Rb2K2ZnSb2 (R-3m) by r²SCAN+rVV10 → gap slope with pressure 183 meV/GPa, calculated gap slope with log volume -2.47 eV, calculated least direct gap slope with log volume -2.58 eV, hydrostatic bulk modulus 13.5 GPa
Mn<sub>3</sub>Fe<sub>2</sub>Ge<sub>3</sub> (P6<sub>3</sub>/mcm) by r2SCAN → volume 13.7 Å³ per atom
Hf5Sn4 (P63/mcm) by r2SCAN → shear modulus 69.1 GPa, Young's modulus 174 GPa, Poisson ratio 0.26, density 11.7 g/cm³, hydrostatic bulk modulus 119 GPa, universal anisotropy index 0.09
Ca<sub>2</sub>YNbO<sub>6</sub> (Pc) by r²SCAN shifted to the HSE06 gap → refractive index at long wavelengths 2.00, electronic permittivity 4.00, refractive index at 589 nm 2.04, birefringence at long wavelengths 0.048, birefringence at 589 nm 0.052, Abbe number 34
Tb<sub>2</sub>Ni<sub>2</sub>Sn (P4/mbm) by r2SCAN (remark: metallic, and in good metals electrons carry most of the heat) → bulk over shear modulus 2.51, longitudinal sound speed 3.91 km/s, transverse sound speed 1.99 km/s, mean sound speed 2.23 km/s, Debye temperature 246 K, minimum lattice thermal conductivity 0.60 W/(m K)
LiBiMnF<sub>6</sub> (P-31c) by r²SCAN+U → quadrupole coupling size (Bi) 44.4 MHz, highest NQR line (Bi) 7.40 MHz, field gradient Vzz (Mn) 1.15 ×10²¹ V/m², field gradient's asymmetry (Mn) 0.00, quadrupole coupling size (Mn) 9.18 MHz, highest NQR line (Mn) 2.75 MHz
ZnAu2F8 (P21/c) by r2SCAN → mean Bader basin volume (Zn) 8.6 Å³, mean Bader basin volume (Au) 17.4 Å³, mean Bader basin volume (F) 13.8 Å³
ZrNi<sub>5</sub>B<sub>2</sub> (Immm) by r2SCAN → volume 10.4 Å³ per atom
Ba<sub>2</sub>InTiS<sub>5</sub> (Cmc2<sub>1</sub>) by r²SCAN+rVV10 shifted to the HSE06 gap → calculated onset above band gap 0.31 eV, onset of direct absorption at 10 per μm 4.03 eV, direct absorption at 589 nm 0.00 per μm, efficiency of an ideal solar cell 0.5 μm thick by direct absorption 10.1 %
InGaF<sub>6</sub> (P-31c) by r2SCAN → quadrupole coupling size (Ga) 2.73 MHz, highest NQR line (Ga) 1.36 MHz, field gradient Vzz (F) 13.0 ×10²¹ V/m², field gradient's asymmetry (F) 0.30
CsK<sub>5</sub>O<sub>2</sub>I<sub>2</sub> (Cmmm) by r²SCAN+rVV10 shifted to the HSE06 gap → refractive index at 589 nm (along a) 1.81, refractive index at 589 nm (along b) 1.89, refractive index at 589 nm (along c) 1.81
NaYMnWO6 (P21) by r²SCAN+U shifted to the HSE06 gap → onset of direct absorption at 1 per μm 3.46 eV, calculated onset above band gap 0.01 eV, onset of direct absorption at 10 per μm 3.58 eV, direct absorption at 589 nm 0.00 per μm, efficiency of an ideal solar cell 0.5 μm thick by direct absorption 1.4 %